Relaxed structures from a DFT study of an ordered monolayer of the phosphonic acid C8H19O3P (R-PO(OH)2 → RPO3H* + ½ H2, R = octyl) on bare RuAl(110)

They can include metastable forms, forms that only their symmetry keeps from distorting, and reference structures, such as a clean host or a free molecule. Many lattices were held, and may come from another functional. Learned potentials proposed many of the starting structures, and made any amorphous part.

A slab (8 Al, 8 C, 18 H, 3 O, 1 P and 8 Ru atoms), relaxed in rev-vdW-DF2 with the first 8 atoms held:
46
Lattice="5.9535 0 0 0 4.2098 0 0 0 42" pbc="T T F"
Al 1.488 0 1
Al 4.465 0 1
Ru 0 2.105 1
Ru 2.977 2.105 1
Ru 0 0 3.105
Ru 2.977 0 3.105
Al 1.488 2.105 3.105
Al 4.465 2.105 3.105
Al 1.476 0.003 5.184
Al 4.486 0.002 5.208
Ru 2.995 2.103 5.222
Ru 5.934 2.109 5.223
Ru 2.971 0.01 7.23
Al 1.474 2.106 7.274
Ru 0.021 0.019 7.351
Al 4.451 2.101 7.471
O 4.1 2.407 9.302
O 5.911 4.202 9.573
P 5.052 3.131 10.285
H 0.131 1.218 10.4
H 3.483 0.469 11.006
O 0.052 2.083 10.976
C 4.062 3.916 11.559
H 2.514 2.398 11.653
H 4.747 0.252 12.231
C 3.118 3.004 12.349
H 1.571 0.277 12.589
H 3.709 2.307 12.969
C 2.177 3.823 13.235
H 0.66 2.305 13.453
H 2.775 0.283 13.882
C 1.248 2.975 14.104
H 5.667 0.274 14.309
H 1.855 2.321 14.758
C 0.299 3.811 14.965
H 4.722 2.294 15.164
H 0.889 0.267 15.624
C 5.291 2.983 15.818
H 3.73 0.258 15.929
H 5.872 2.339 16.505
C 4.31 3.834 16.625
H 2.75 2.325 16.892
H 4.88 0.323 17.263
C 3.346 3.029 17.496
H 2.643 3.691 18.027
H 3.887 2.439 18.254

A slab (8 Al, 8 C, 18 H, 3 O, 1 P and 8 Ru atoms), relaxed in rev-vdW-DF2 with the first 8 atoms held:
46
Lattice="-2.9768 4.2098 0 -2.9768 -4.2098 0 0 0 42" pbc="T T F"
Ru -2.977 -2.105 1
Al -4.465 0 1
Al -1.488 0 1
Ru -2.977 2.105 1
Al -1.488 -2.105 3.105
Ru -2.977 0 3.105
Ru 0 0 3.105
Al -1.488 2.105 3.105
Al -4.462 0.022 5.146
Al -1.491 0.028 5.102
Ru -2.973 -2.085 5.274
Ru -2.979 2.121 5.305
Ru -2.906 -0.078 7.167
Ru -0.065 -0.031 7.151
Al -4.451 -2.09 7.584
Al -4.474 1.978 7.603
O -4.26 1.99 9.51
O -1.686 2.002 9.465
H -5.699 0.288 10.112
P -2.958 2.301 10.278
O -2.929 3.814 10.798
H -2.987 0.294 11.461
C -2.949 1.348 11.795
H -3.789 -2.658 12.082
H -3.897 1.55 12.326
C -1.73 1.584 12.694
H -4.76 -1.617 13.141
H -1.73 -0.478 13.33
C -1.638 0.524 13.793
H -5.439 0.427 13.898
H -2.501 0.625 14.48
C -3.313 -3.628 14.591
H -3.178 -2.617 15.021
H -3.46 2.747 15.287
H -4.09 -0.734 15.748
C -3.258 3.752 15.71
H -1.101 -0.261 16.429
C -4.903 -0.485 16.458
H -4.671 0.528 16.84
H -2.162 1.724 17.24
C -4.883 -1.479 17.62
H -2.727 -1.809 17.651
C -3.538 -1.527 18.344
H -2.707 2.998 18.336
H -3.281 -0.541 18.768
H -3.544 -2.257 19.169

A slab (8 Al, 8 C, 18 H, 3 O, 1 P and 8 Ru atoms), relaxed in rev-vdW-DF2 with the first 8 atoms held:
46
Lattice="-2.9768 4.2098 0 -2.9768 -4.2098 0 0 0 42" pbc="T T F"
Ru -2.977 -2.105 1
Al -4.465 0 1
Al -1.488 0 1
Ru -2.977 2.105 1
Al -1.488 -2.105 3.105
Ru -2.977 0 3.105
Ru 0 0 3.105
Al -1.488 2.105 3.105
Al -4.459 -0.021 5.084
Al -1.494 -0.016 5.156
Ru -2.975 -2.12 5.279
Ru -2.98 2.091 5.312
Ru -5.842 0.058 7.148
Ru -3.089 0.014 7.167
Al -1.501 -1.959 7.607
Al -1.477 2.011 7.591
O -4.257 2.225 9.514
O -1.683 2.213 9.462
H -2.711 -3.693 10.084
P -2.95 2.533 10.274
O -2.904 4.049 10.781
H -2.988 0.543 11.494
C -2.935 1.604 11.807
H -3.769 -2.446 12.053
H -3.872 1.827 12.35
C -1.697 1.85 12.678
H -4.695 -1.33 13.075
H -1.75 -0.177 13.423
C -1.611 0.845 13.828
H -5.416 0.658 13.877
H -2.448 1.012 14.533
C -3.259 -3.313 14.582
H -3.067 -2.283 14.939
H -3.49 3.125 15.416
H -4.068 -0.473 15.74
C -0.239 -0.069 15.766
C -4.834 -0.131 16.463
H -1.016 0.218 16.5
H -4.526 0.888 16.77
H -2.189 2.152 17.381
H -2.696 -1.531 17.636
C -4.823 -1.05 17.685
C -3.449 -1.15 18.347
H -2.59 3.525 18.418
H -3.103 -0.162 18.694
H -3.462 -1.825 19.216

A slab (20 Al, 16 C, 36 H, 6 O, 2 P and 20 Ru atoms), relaxed in rev-vdW-DF2 with the first 20 atoms held:
100
Lattice="-8.9303 8.4196 0 -2.9768 -4.2098 0 0 0 42" pbc="T T F"
Ru -2.977 -2.105 1
Al -4.465 0 1
Al -1.488 0 1
Ru -8.93 2.105 1
Ru -5.954 2.105 1
Ru -2.977 2.105 1
Al -10.419 4.21 1
Al -7.442 4.21 1
Al -4.465 4.21 1
Ru -8.93 6.315 1
Al -4.465 -2.105 3.105
Al -1.488 -2.105 3.105
Ru -5.954 0 3.105
Ru -2.977 0 3.105
Ru 0 0 3.105
Al -7.442 2.105 3.105
Al -4.465 2.105 3.105
Ru -8.93 4.21 3.105
Ru -5.954 4.21 3.105
Al -7.442 6.315 3.105
Al -10.407 4.239 5.128
Ru -2.962 -2.091 5.213
Al -7.431 0.001 5.213
Al -1.522 0.016 5.184
Ru -8.946 2.117 5.247
Ru -5.967 2.094 5.205
Ru -2.983 2.112 5.201
Al -7.426 4.213 5.174
Al -4.475 0.002 5.254
Ru -8.914 6.341 5.302
Ru -8.959 4.117 7.199
Ru -8.896 8.386 7.171
Al -4.447 -2.108 7.265
Al -4.48 2.112 7.277
Ru -5.967 4.188 7.272
Al -1.54 -2.114 7.442
Ru -5.945 -0.023 7.44
Ru -2.956 0.03 7.375
Al -7.422 2.064 7.361
Al -7.434 6.232 7.594
O -10.23 5.811 9.246
O -7.769 6.484 9.438
O -5.615 -0.213 9.645
O -3.012 0.064 9.588
H -3.776 2.611 10.114
P -9.135 6.422 10.149
H -1.568 -0.271 10.219
P -4.356 0.416 10.259
O -4.552 2.005 10.295
O -0.665 -0.554 10.607
H -9.112 3.539 10.582
H -7.453 3.993 11
C -8.493 3.995 11.374
H -4.839 -2.176 11.622
H -3.102 -1.91 11.609
C -8.96 5.435 11.633
H -5.817 5.428 11.702
C -4.266 -0.115 11.98
C -4.031 -1.622 12.134
H -9.954 5.435 12.117
H -7.146 1.627 12.18
H -8.273 5.97 12.313
H -5.21 0.194 12.46
H -3.459 0.462 12.465
C -8.202 1.694 12.507
C -8.604 3.162 12.652
H -9.652 3.211 13.012
H -1.357 0.068 13.111
H -5.647 3.133 13.075
H -11.569 4.669 13.315
H -7.998 3.628 13.453
H -3.99 3.559 13.498
C -3.96 -2.065 13.599
C -3.641 -3.554 13.741
C -8.399 0.947 13.829
C -5.042 3.676 13.825
H -4.92 -1.836 14.1
H -3.193 -1.468 14.131
H -6.484 5.249 14.134
H -9.829 6.481 14.535
H -5.511 0.966 14.6
H -7.823 1.464 14.621
H -3.819 1.383 14.942
H -8.176 6.976 14.91
C -0.714 0.122 15.172
C -5.215 3.041 15.208
C -4.859 1.557 15.262
C -9.225 7.072 15.252
H -6.262 3.18 15.539
H -1.739 0.236 15.576
H -3.036 -3.48 15.825
H -4.593 3.597 15.935
H -9.468 4.385 15.944
H -4.966 1.151 16.281
H -7.836 4.906 16.418
C -9.358 6.451 16.641
C -8.905 4.991 16.674
H -1.48 -1.893 16.972
H -8.767 7.042 17.365
H -9.048 4.539 17.668

A slab (20 Al, 16 C, 36 H, 6 O, 2 P and 20 Ru atoms), relaxed in rev-vdW-DF2 with the first 20 atoms held:
100
Lattice="2.9768 8.4196 0 -5.9535 4.2098 0 0 0 42" pbc="T T F"
Ru -2.977 2.105 1
Ru 0 2.105 1
Al -4.465 4.21 1
Al -1.488 4.21 1
Al 1.488 4.21 1
Ru -2.977 6.315 1
Ru 0 6.315 1
Al -1.488 8.42 1
Al 1.488 8.42 1
Ru -2.977 10.524 1
Ru 0 0 3.105
Al -1.488 2.105 3.105
Ru -2.977 4.21 3.105
Ru 0 4.21 3.105
Al -4.465 6.315 3.105
Al -1.488 6.315 3.105
Al 1.488 6.315 3.105
Ru -2.977 8.42 3.105
Ru 0 8.42 3.105
Al -1.488 10.524 3.105
Ru -2.998 2.129 5.201
Ru 0 2.121 5.204
Al -4.481 4.228 5.231
Al -1.477 4.214 5.244
Ru -2.977 6.304 5.206
Ru 0.026 6.303 5.202
Al -4.465 8.408 5.244
Al -1.495 8.419 5.169
Al 1.494 8.436 5.163
Ru -2.979 10.524 5.28
Al -1.532 2.131 7.245
Al -1.439 6.269 7.236
Ru -0.001 8.405 7.204
Al -4.485 6.304 7.312
Ru -2.892 8.329 7.309
Ru 2.866 8.471 7.297
Ru -2.987 4.239 7.372
Al 1.465 6.217 7.392
Al -1.455 10.55 7.384
Ru -0.011 4.173 7.45
O 2.003 7.156 9.03
O -1.883 9.934 9.184
O -2.883 4.195 9.541
O -0.292 3.925 9.621
H -1.528 6.572 9.998
P -2.853 10.826 10.008
H -4.185 3.896 10.196
P -1.557 4.392 10.321
H -3.649 7.908 10.626
O -5.053 3.585 10.689
O -1.427 5.943 10.753
H -2.437 1.736 10.858
H 1.193 5.845 11.163
C -3.677 9.951 11.346
C -3.321 8.471 11.519
H -2.228 8.342 11.61
H -0.876 1.616 11.682
C -1.895 2.035 11.776
C -1.825 3.567 11.891
H -4.286 5.91 12.058
H 0.053 7.883 12.21
H -2.788 3.959 12.261
H -3.442 10.512 12.266
H -1.058 3.875 12.618
H 0.862 4.007 12.704
C -4.026 7.934 12.765
C -3.926 6.426 12.969
C 0.363 9.881 13
H -0.696 10.204 12.97
H -2.865 6.142 13.09
C 0.431 8.364 13.133
H 1.491 8.06 13.229
H -4.977 3.907 13.537
H -0.589 5.822 13.669
H -3.634 8.454 13.661
H -2.192 1.916 13.919
H 0.158 2.024 14.039
C -4.734 5.956 14.18
H -1.424 8.133 14.218
C -0.359 7.86 14.341
C -4.64 4.454 14.44
H -3.581 4.17 14.592
C -0.249 6.356 14.577
H 0.813 6.079 14.716
H -2.699 10.338 15.012
H -4.397 6.505 15.081
H -1.25 3.792 15.173
H -0.015 8.395 15.249
H 2.414 8.484 15.5
C -5.457 3.994 15.648
H -2.121 6.137 15.635
C -1.056 5.878 15.786
C -2.371 10.91 15.897
C -0.92 4.379 16.046
H -1.328 10.617 16.106
H 0.13 4.105 16.245
H -5.12 4.546 16.546
H -0.731 6.441 16.68
H -2.989 10.588 16.75
H -1.522 4.057 16.911

A slab (20 Al, 16 C, 36 H, 6 O, 2 P and 20 Ru atoms), relaxed in rev-vdW-DF2 with the first 20 atoms held:
100
Lattice="2.9768 8.4196 0 -5.9535 4.2098 0 0 0 42" pbc="T T F"
Ru -2.977 2.105 1
Ru 0 2.105 1
Al -4.465 4.21 1
Al -1.488 4.21 1
Al 1.488 4.21 1
Ru -2.977 6.315 1
Ru 0 6.315 1
Al -1.488 8.42 1
Al 1.488 8.42 1
Ru -2.977 10.524 1
Ru 0 0 3.105
Al -1.488 2.105 3.105
Ru -2.977 4.21 3.105
Ru 0 4.21 3.105
Al -4.465 6.315 3.105
Al -1.488 6.315 3.105
Al 1.488 6.315 3.105
Ru -2.977 8.42 3.105
Ru 0 8.42 3.105
Al -1.488 10.524 3.105
Al -4.442 4.226 5.133
Al -1.484 4.215 5.171
Al 1.479 4.22 5.22
Ru -2.998 6.338 5.221
Ru -0.001 6.313 5.198
Al -1.46 8.417 5.227
Al 1.45 8.413 5.187
Ru -2.954 10.547 5.235
Ru -0.005 10.526 5.229
Ru 0.003 2.092 5.284
Ru -5.9 4.172 7.192
Ru -3.027 4.224 7.21
Ru -0.094 4.249 7.3
Al 1.47 6.239 7.293
Al -1.502 6.323 7.29
Ru -2.945 8.377 7.285
Al -1.539 2.054 7.356
Ru 0.073 8.33 7.406
Al -1.453 10.479 7.399
Al -4.442 6.365 7.514
O -1.072 2.84 9.04
O -2.157 9.881 9.106
O -4.707 6.061 9.422
O 0.018 8.635 9.679
H -2.71 7.355 9.873
P -0.076 2.266 10.094
P -1.371 9.062 10.172
H 1.368 9.103 10.36
O -2.273 7.828 10.633
O -0.78 1.066 10.834
H 0.795 4.332 10.772
H -1.744 4.412 11.134
C 0.235 3.545 11.313
H -0.62 10.948 11.301
H -3.222 10.915 11.374
C -1.231 10.088 11.635
C -1.045 4.112 11.939
H 0.919 3.132 12.077
H -0.287 6.116 12.236
C -2.571 10.583 12.202
H -0.636 9.55 12.395
H -1.55 3.321 12.525
H -4.846 4.155 12.611
H -2.748 6.165 12.684
H -3.091 9.749 12.708
C -0.77 5.32 12.836
H 1.578 8.283 13.001
C -2.357 11.75 13.166
C -2.042 5.868 13.483
H -0.043 5.037 13.623
H -1.276 7.86 13.831
C 2.309 8.064 13.802
H 0.067 1.666 13.99
H -1.648 11.45 13.962
H -2.54 5.063 14.057
H -3.773 7.907 14.229
H -2.411 1.755 14.401
C -1.788 7.062 14.403
H 1.856 7.281 14.438
C -0.432 0.91 14.628
C -3.062 7.626 15.032
C -1.703 1.518 15.22
H -1.084 6.766 15.206
H -2.33 9.637 15.336
H -0.927 3.527 15.393
H -5.673 4.898 15.447
H -3.566 6.832 15.617
H -3.415 3.684 15.843
H 1.12 5.451 15.807
C -2.814 8.84 15.929
H 0.762 9.188 15.855
C -1.436 2.784 16.036
C -2.701 3.401 16.633
C -4.092 9.378 16.573
H -2.088 8.566 16.717
H -0.721 2.547 16.846
H -2.473 4.306 17.217
H 1.392 4.409 17.219
H 2.06 6.059 17.19
H -3.213 2.688 17.301

A slab (20 Al, 16 C, 36 H, 6 O, 2 P and 20 Ru atoms), relaxed in rev-vdW-DF2 with the first 20 atoms held:
100
Lattice="2.9768 8.4196 0 -5.9535 4.2098 0 0 0 42" pbc="T T F"
Ru -2.977 2.105 1
Ru 0 2.105 1
Al -4.465 4.21 1
Al -1.488 4.21 1
Al 1.488 4.21 1
Ru -2.977 6.315 1
Ru 0 6.315 1
Al -1.488 8.42 1
Al 1.488 8.42 1
Ru -2.977 10.524 1
Ru 0 0 3.105
Al -1.488 2.105 3.105
Ru -2.977 4.21 3.105
Ru 0 4.21 3.105
Al -4.465 6.315 3.105
Al -1.488 6.315 3.105
Al 1.488 6.315 3.105
Ru -2.977 8.42 3.105
Ru 0 8.42 3.105
Al -1.488 10.524 3.105
Al -1.51 8.397 5.136
Ru -0.001 2.105 5.196
Al -4.497 4.209 5.225
Al -1.476 4.197 5.216
Ru -2.959 6.286 5.215
Al -4.467 8.412 5.173
Al 1.524 8.421 5.185
Ru -2.967 10.521 5.239
Ru -0.028 10.504 5.233
Ru 0.002 6.322 5.283
Ru -2.925 8.427 7.216
Ru -0.05 8.477 7.194
Al -1.476 2.18 7.293
Ru -3.007 4.247 7.274
Ru 0.084 4.17 7.299
Al -4.45 6.315 7.282
Ru -0.07 0.088 7.394
Al 1.531 6.359 7.379
Al -1.516 6.275 7.479
Al -1.515 10.584 7.466
O 1.048 5.662 9.11
O -3.849 2.738 9.235
O -1.351 6.493 9.391
O 2.917 8.264 9.632
H -3.285 5.363 9.875
P 0.019 6.319 10.075
P -4.645 3.648 10.208
H 1.512 7.965 10.207
H -1.357 3.753 10.521
O -3.763 4.916 10.623
O 0.585 7.702 10.577
H 0.304 3.278 10.895
H -3.128 9.633 10.957
C -0.567 3.834 11.288
H -1.455 9.179 11.274
C -0.192 5.302 11.531
C -2.301 9.761 11.681
H -2.149 1.547 11.801
C -1.899 11.24 11.789
H 0.727 5.381 12.134
H -0.992 5.797 12.111
H -0.495 1.179 12.282
H -3.853 7.529 12.305
H -2.673 11.815 12.328
H -3.942 2.93 12.364
C -1.392 1.753 12.58
C -1.05 3.237 12.609
H -2.2 7.15 12.765
H -1.942 3.808 12.935
C -3.082 7.742 13.069
C -2.715 9.224 13.054
H -0.021 7.965 13.291
H -0.284 3.415 13.389
H -3.572 9.814 13.431
H -4.636 5.525 13.739
H 1.632 7.619 13.794
H -1.897 9.404 13.777
C 1.086 9.705 13.949
C 0.74 8.222 14.05
H -2.975 5.197 14.241
H 0.194 10.301 14.225
C -3.563 7.269 14.442
C -3.88 5.776 14.508
H -1.127 1.531 14.712
H -4.464 7.844 14.731
H -0.772 5.995 14.808
H -2.796 7.512 15.202
H -2.424 11.946 15.185
H 0.875 5.737 15.428
C 0.246 7.823 15.441
C -0.045 6.328 15.569
H -0.662 8.406 15.683
H -3.746 3.24 15.772
C -4.663 3.825 15.95
C -4.374 5.324 15.883
H -5.285 5.894 16.146
H 1.002 8.117 16.193
H -3.619 5.591 16.645
H -0.458 6.073 16.558
H -2.085 11.948 16.932

A slab (20 Al, 16 C, 36 H, 6 O, 2 P and 20 Ru atoms), relaxed in rev-vdW-DF2 with the first 20 atoms held:
100
Lattice="-8.9303 8.4196 0 -2.9768 -4.2098 0 0 0 42" pbc="T T F"
Ru -2.977 -2.105 1
Al -4.465 0 1
Al -1.488 0 1
Ru -8.93 2.105 1
Ru -5.954 2.105 1
Ru -2.977 2.105 1
Al -10.419 4.21 1
Al -7.442 4.21 1
Al -4.465 4.21 1
Ru -8.93 6.315 1
Al -4.465 -2.105 3.105
Al -1.488 -2.105 3.105
Ru -5.954 0 3.105
Ru -2.977 0 3.105
Ru 0 0 3.105
Al -7.442 2.105 3.105
Al -4.465 2.105 3.105
Ru -8.93 4.21 3.105
Ru -5.954 4.21 3.105
Al -7.442 6.315 3.105
Al -10.406 4.244 5.128
Ru -2.963 -2.09 5.213
Al -7.432 0.001 5.213
Al -1.524 0.018 5.183
Ru -8.946 2.118 5.248
Ru -5.967 2.094 5.203
Ru -2.984 2.112 5.2
Al -7.426 4.215 5.174
Al -4.476 0.002 5.255
Ru -8.912 6.345 5.304
Ru -8.96 4.11 7.198
Ru -8.898 8.379 7.169
Al -4.449 -2.113 7.264
Al -4.482 2.107 7.275
Ru -5.964 4.187 7.272
Al -1.545 -2.122 7.439
Ru -5.947 -0.027 7.441
Ru -2.96 0.026 7.375
Al -7.418 2.063 7.363
Al -7.435 6.225 7.6
O -10.241 5.8 9.241
O -7.782 6.479 9.439
O -5.624 -0.219 9.645
O -3.02 0.058 9.59
H -3.786 2.6 10.122
P -9.149 6.412 10.147
H -1.584 -0.281 10.218
P -4.365 0.404 10.264
O -4.56 1.994 10.312
O -0.682 -0.566 10.608
H -9.104 3.53 10.574
H -7.454 3.988 11.026
C -8.501 3.986 11.379
H -4.819 -2.203 11.59
H -3.086 -1.918 11.633
C -8.977 5.425 11.632
H -5.81 5.42 11.696
C -4.28 -0.138 11.982
C -4.033 -1.644 12.131
H -9.976 5.42 12.106
H -7.157 1.627 12.225
H -8.299 5.965 12.317
H -5.233 0.158 12.454
H -3.484 0.444 12.481
C -8.222 1.687 12.52
C -8.638 3.153 12.654
H -9.694 3.194 12.988
H -1.364 0.033 13.092
H -5.649 3.127 13.054
H -11.586 4.652 13.344
H -8.054 3.623 13.469
C -4.003 -2.097 13.596
H -4.017 3.564 13.557
C -0.695 0.627 13.743
C -5.084 3.669 13.836
C -5.477 5.146 13.833
H -4.982 -1.882 14.066
H -6.549 5.228 14.105
H -3.262 -1.494 14.155
H -9.876 6.447 14.543
H -5.55 0.949 14.555
H -7.906 1.455 14.644
H -8.229 6.95 14.939
H -3.886 1.383 15
C -0.777 0.091 15.172
C -5.316 3.02 15.203
C -4.946 1.539 15.261
C -9.284 7.044 15.265
H -6.379 3.145 15.484
H -1.812 0.201 15.55
H -3.119 -3.507 15.841
H -4.737 3.576 15.964
H -9.534 4.358 15.981
H -5.106 1.12 16.268
H -7.906 4.889 16.458
C -8.977 4.974 16.707
C -9.434 6.432 16.657
H -1.561 -1.913 16.973
H -8.855 7.03 17.384
H -9.124 4.532 17.705
